Calculated properties

compound & system & theory & length of the new Ge-Cl bond in the product [Å] & length of the new Ge-H bond in the product [Å] \\
\hline
Ge(111), with one H on each top Ge atom & etch step (*Ge)2GeF2 + HCl(g) → (*Ge)GeClF2 + *GeH (HCl breaking the Ge-Ge back bond; once the site has reacted with 1 HF), 1.25 nm² cell & r2SCAN+rVV10 & 2.16 & 1.54 \\